DFT-r2SCAN run on crystalline Hf3TiC4 on top of a-ZrO2, interfacial oxygen 7 nm⁻² (remark: a learned potential made the glass; this method failed its lab check) finished: metal gate effective work function = 3.542 eV
DFT-r2SCAN run on crystalline Ti3Al on top of a-HfO2, interfacial oxygen 2 nm⁻² (remark: a learned potential made the glass) finished: work function of the separated electrode = 4.216 eV, work of adhesion Wad for rigid separation = 4.187 J/m²
r2SCAN+rVV10 run on Pm-3m YZn(111) grown on P-6m2 TaN(11-20) finished: ideal work of separation (W_sep) = 3.58 J/m², shortest nearest-neighbor distance across the interface = 2.28 Å, contact potential difference Φ(YZn) − Φ(TaN) = -2.12 eV
r2SCAN+rVV10 run on Pnma PtSi(100) grown on Fm-3m SrO(100) (remark: this method failed a lab check: work of separation) finished: ideal work of separation (W_sep) = 2.21 J/m²